First-principles data

Calculations on V₂Sr₃O₈ in C2/m (at the lattice parameters of Ca₃V₂O₈) with DFT (PBEsol) yield an electron band mass of 1.88 m_0.
Calculations on AlMgCuSe₃ in Cm with AM05 yield an electron band mass of 0.14 m_0.
Calculations on AuNaSr₂O₄ in P4/mmm with DFT (r2SCAN) yield an electron band mass of 0.67 m_0.
Calculations on Ag₂LiSbCl₆ in R3 with SCAN yield an electron band mass of 0.91 m_0.
With HSE06+D3, we obtain for CI3F3Si in C2/m an electron band mass of 1.11 m_0.
Calculations on MgZn3Se3Te in R3m with DFT (PBEsol) yield an electron band mass of 0.11 m_0.
Calculations on Rb₃SeO₄F in I4/mcm with DFT (PBEsol) yield an electron band mass of 0.57 m_0.
Calculations on P₂OS₂ in C2/m with r2SCAN+D3(BJ) yield an electron band mass of 0.47 m_0.
With mBJ, we obtain for PbLa₂ZnO₆ in R3̄ an electron band mass of 0.79 m_0.
With DFT (PBEsol), we obtain for HfAg₃H₇ in Fmm2 an electron band mass of 0.42 m_0.
Calculations on Pt₂ZrS₄Te₂ in C2/m with r2SCAN+D3(BJ) (remark: doubtful: the gap is so narrow that the bands may be inverted) yield an electron band mass of 0.75 m_0.
Calculations on GeBi₂Sb₂Te₇ in P3̄m1 with DFT (LDA) (remark: doubtful: the gap is so narrow that the bands may be inverted) yield an electron band mass of 0.09 m_0.
Calculations on Sn₂H₂Cl₄ in P2₁/c with DFT (r2SCAN) yield an electron band mass of 1.68 m_0.
Calculations on trirutile Ta₂MgO₆ (+1.5% [110] uniaxial strain) with DFT (r2SCAN) yield an electron band mass of 1.64 m_0.
Calculations on MgSrBaS₂I₂ in Cmmm with DFT (r2SCAN) yield an electron band mass of 0.46 m_0.
With HSE06+D3(BJ), we obtain for C₁₄H₁₂O₈S₄ in P1̄ (pressure: 1.5 GPa) (remark: doubtful) an electron band mass of 3.26 m_0.
With TASK, we obtain for CaCdPH in P63mc (+2% biaxial strain in the (0001) plane, other dimensions held) an electron band mass of 0.47 m_0.
With HSE06+D3(BJ), we obtain for C₄H₅N₂O₃P in P2₁/c (pressure: 3 GPa) an electron band mass of 2.02 m_0.
Calculations on 4H-GeC (-1.5% [0001] uniaxial strain) with GFN1-xTB (tight binding) yield an electron band mass of 0.37 m_0.
With DFT (PBEsol), we obtain for TiHf₂SiO₈ in Cmm2 (-3% biaxial strain parallel to (001), zero out-of-plane strain) (remark: doubtful) an electron band mass of 1.50 m_0.
With BLYP, we obtain for HgSr₂PAs in Cmc2₁ (remark: doubtful: the gap is so narrow that the bands may be inverted) an electron band mass of 0.09 m_0.
Calculations on InGeS₃ in C2/m (pressure: 1 GPa) with r2SCAN+D3(BJ) yield an electron band mass of 0.31 m_0.
Calculations on Sn3PtS7Te in R3m (+2% uniaxial strain along [0001]) with hybrid DFT (HSE06) yield an electron band mass of 0.49 m_0.
Calculations on Pb7Se6Te in C2/m with LAK (remark: doubtful) yield an electron band mass of 0.18 m_0.
Calculations on MnMg₂Se₃ in Imm2 (pressure: 2 GPa) with MS2 yield an electron band mass of 0.99 m_0.
With revTPSS, we obtain for ilmenite-type ZnTiO3 in R-3 (+0.5% uniaxial strain along [0001]) an electron band mass of 2.84 m_0.
With DFT (LDA), we obtain for CsKIn2F6 in R3 (+0.8% biaxial strain in the (10-10) plane) (remark: doubtful) an electron band mass of 0.67 m_0.
Calculations on Nb₃TaN₄ in Cm with DFT (r2SCAN) yield an electron band mass of 0.49 m_0.
Calculations on C₂HgN₂O₂ in C2/m with r2SCAN+D4 yield an electron band mass of 2.19 m_0.
Calculations on Hf2Sn3S4Se6 in P3m1 with rev-vdW-DF2 yield an electron band mass of 0.49 m_0.
With DFT (PBEsol), we obtain for FeK₂FCl₄ in P4/mmm (remark: not the ground state; doubtful: the gap is so narrow that the bands may be inverted) an electron band mass of 2.58 m_0.
Calculations on Cd₅SeTe₄ in I4̄ with DFT (r2SCAN) yield an electron band mass of 0.09 m_0.